Calculated properties

| Crystal | Space group | Case | Method | Remark | Result |
|---|---|---|---|---|---|
| RuTi | Pm-3m | slip by [001] on (100) | PBEsol on r2SCAN geometries | not checked against measurements | unstable stacking fault energy (relaxed only along the normal) 2613 mJ/m² |
| AlSb | F-43m | slip by 1/2[1-10] on (111), in the shuffle set, under 2% compressive biaxial strain in the plane | r2SCAN | not checked against measurements | unstable stacking fault energy (also relaxed sideways) 875 mJ/m²; fraction of the slip at the energy's maximum (also relaxed sideways) 0.5 |
| Ni3Si | No. 221 | slip by 1/2[1-10] on the (111) plane, slip between atomic layers separated by 2.00 Å | PBEsol on r2SCAN geometries | not checked against measurements | unstable stacking fault energy (relaxed only along the normal) 1073 mJ/m²; fault energy after the whole slip (relaxed only along the normal) 702 mJ/m² |
| ZnO | No. 186 | slip by 1/3[-12-10] on the (10-10) plane, slip between atomic layers 1.83 Å apart, 3% compression along the plane normal, energies as enthalpies at fixed normal stress | PBEsol on r2SCAN geometries | not checked against measurements | unstable stacking fault energy (relaxed only along the normal) 1124 mJ/m² |
| InAs | F-43m | slip by 1/2[1-10] on (110) | PBEsol on r2SCAN geometries | not checked against measurements | unstable stacking fault energy (relaxed only along the normal) 979 mJ/m² |
| Si | No. 227 | slip by 1/2[1-10] on the (111) plane, shuffle-type slip, both in-plane axes shortened by 2% | LDA on r2SCAN geometries | not checked against measurements | unstable stacking fault energy (also relaxed sideways) 1303 mJ/m² |
| SiC | F-43m | slip by 1/6[11-2] on (111), in the glide set, with 2×10²⁰ free holes per cm³ | LDA on r2SCAN geometries | not checked against measurements | unstable stacking fault energy (relaxed only along the normal) 2889 mJ/m²; fault energy after the whole slip (relaxed only along the normal) -3.6 mJ/m² |
| NbP | I41md | slip by [100] on (010), between atomic planes 1.67 Å apart | LDA on r2SCAN geometries | not checked against measurements | unstable stacking fault energy (also relaxed sideways) 2350 mJ/m² |